transition state of nitrogen in-diffusion at the (0001) surface of titanium, 1.9 N atoms/nm², between its most stable site on the surface and that up to 2.15 Å deep by rev-vdW-DF2 (remark: magnetic, but relaxed without spin) => vertical offset of N above the highest atoms of the clean substrate -0.39 angstrom, shortest d(N–Ti) 1.98 angstrom, N Bader charge -1.70 e
transition state for N penetration into the Si-terminated NiSi₂(111) surface, the most weakly bound atom of an adsorbed layer of 5.9 N atoms/nm² (3 per cell), with the others left on the surface, between its most stable site on the surface and that up to 2.58 Å deep by rev-vdW-DF2 (remark: the layer reconstructs the surface, and other reconstructions may be lower; a whole plane shifted sideways, so it may depend on the slab's size; the saddle leads to a state with a displaced host atom) => vertical offset of N above the highest atoms of the clean substrate -0.26 angstrom, shortest d(N–Si) 1.78 angstrom, shortest d(N–Ni) 1.93 angstrom, distance between N and its nearest N neighbour in the adsorbed layer 2.96 angstrom, N Bader charge -1.91 e
atomic nitrogen incorporated interstitially just below the (100)-oriented Mo surface, the most weakly bound atom of an adsorbed layer of 5.0 N atoms/nm² (4 per cell), with the others left on the surface, most stable site up to 2.15 Å deep by rev-vdW-DF2 => vertical offset of N above the highest atoms of the clean substrate -1.35 angstrom, shortest d(N–Mo) 1.96 angstrom, distance between N and its nearest N neighbour in the adsorbed layer 3.98 angstrom, N Bader charge -1.47 e
interstitial nitrogen in the subsurface region of stepped Ru(101̄5), the most weakly bound atom of an adsorbed layer of 9.9 N atoms/nm² (10 per cell), with the others left on the surface, most stable site 2.15 to 4.3 Å deep by rev-vdW-DF2 => vertical offset of N above the highest atoms of the clean substrate -2.89 angstrom, shortest d(N–Ru) 1.97 angstrom, distance between N and its nearest N neighbour in the adsorbed layer 3.47 angstrom, N Bader charge -1.02 e
TS for N penetration into the Si/Ti-terminated TiSi(210) surface, axes b < c < a, the most weakly bound atom of an adsorbed layer of 10.3 N atoms/nm² (10 per cell), with the others left on the surface, between its most stable site on the surface and that up to 2.15 Å deep by rev-vdW-DF2 (remark: the layer reconstructs the surface, and other reconstructions may be lower) => vertical offset of N above the highest atoms of the clean substrate -1.96 angstrom, shortest d(N–Si) 1.76 angstrom, shortest d(N–Ti) 1.93 angstrom, distance between N and its nearest N neighbour in the adsorbed layer 2.76 angstrom, N Bader charge -1.71 e